First-principles data

r2SCAN ΔSCF on r2SCAN+rVV10 geometries run on Mo(110), with half a layer of O in threefold hollows (2×1), surface Mo atom (bonded to O and 10 Mo, and to 2 O and Ru of the adsorbate; 1.0 Å below the adsorbate-free surface's top heavy atom) beside reacted RuO4 (split into O3Ru (on Mo) and O (on Mo)), coverage 0.89 per nm² (remark: its lab check passed, but had no case like this; other products may be lower) finished: molybdenum 3d5/2 electron binding energy below the Fermi level after calibration against a single experimental peak = 228.42 eV, molybdenum 3d5/2 core-electron binding energy shift (ΔCEBE) from the same level in the substrate = 0.53 eV, initial-state Mo 3d5/2 chemical shift referenced to the substrate signal = 0.58 eV, Mo 3d5/2 final-state shift vs. the substrate line = -0.05 eV